Calculated properties

Q: What does transition-state theory on r²SCAN+rVV10 (no better than guessing on published processes) give for the initial uptake of MoCl5 after the inhibitor butanal (100 Pa; a layer with a one-molecule gap in each cell wherever it stays) on bare Mo(110) vs. amorphous Si3N4 (4.3 nm⁻² NH2, 4.3 nm⁻² NH) (gas-phase precursor at a pressure of 10 Pa) (remark: this method missed its lab check on sticking probabilities; first steps on ideal surfaces, not a film's selectivity; one patch of a glass that a learned potential made; the limits are for a further step that takes 1 s or no time; the slab has a lower form; this approach missed its lab check on selectivity; uptake on Mo(110) is rough; uptake on Si3N4 may be too high)?
A: The log10 uptake-rate ratio, Mo(110) over Si3N4, at 550 °C (lower bound) is -0.9 and the upper bound of log_10(r_Mo(110)/r_Si3N4), r = uptake rate, at 550 °C is 0.5.